Calculated properties

| Compound | Symmetry | Method | Result |
|---|---|---|---|
| PaHg2Tl2I6 | C2/m | r2SCAN+rVV10 | avg. Bader charge (Tl) 0.62 e; avg. Bader charge (Hg) -0.02 e; avg. Bader charge (Pa) 2.07 e; avg. Bader charge (I) -0.54 e |
| ZnMgSe2 | Pmc2_1 | r2SCAN+rVV10 shifted to the HSE06 gap | refractive index along the a axis at 589 nm 2.38; refractive index nb at 589 nm 2.36; index of refraction along c at a wavelength of 589 nm 2.38 |
| Ni6Sr2B | Fm-3m | r2SCAN | magnetic moment per atom 0.00 Bohr magnetons per atom |
| Mo3V4Nb | Pmmm | r2SCAN | stiffness coefficient c44 85.9 GPa; stiffness coefficient c55 21.3 GPa; stiffness coefficient c66 15.6 GPa |
| NaSb3O4Br2 | Amm2 | r2SCAN shifted to the HSE06 gap | static refractive index n(0) 2.30; ε∞ 5.30; refractive index n (λ = 589 nm) 2.42; optical anisotropy Δn in the long-wavelength limit 0.148; birefringence (λ = 589 nm) 0.168; direct optical absorption onset E_onset at 1 μm⁻¹ 3.46 eV |
| Sn4CuRh3La2 | P-4m2 | r2SCAN | spectral reflectance R(λ) at 450 nm 37 %; spectral reflectance R(λ) at 550 nm 47 %; spectral reflectance R(λ) at 633 nm 49 %; spectral reflectance R(λ) at 650 nm 50 % |
| AsOF | Cc | r2SCAN+rVV10 | effective electron mass at 10° to the a direction 0.50 mₑ; me* along b 1.1 mₑ; me* at 10° from the ab-plane normal 3.1 mₑ |
| SrAg5Ga2 | Immm | r2SCAN | Drude plasma frequency 5.39 eV; root-mean-square Fermi velocity 7.58 ×10⁵ m/s; ρ0 × λ 13.8 ×10⁻¹⁶ Ω m²; ħω_p,min 4.44 eV; largest principal value of ωp 5.86 eV; ρλ along the most favorable axis 11.7 ×10⁻¹⁶ Ω m² |